Calculations on Ba3In8Ge3 (Immm) with r²SCAN yield a states at the Fermi level per eV per atom of its element (Ba 5d) of 0.41, a states at the Fermi level per eV per atom of its element (In 5s) of 0.060, a states at the Fermi level per eV per atom of its element (In 5p) of 0.30, a states at the Fermi level per eV per atom of its element (Ge 4s) of 0.073 and a states at the Fermi level per eV per atom of its element (Ge 4p) of 0.43.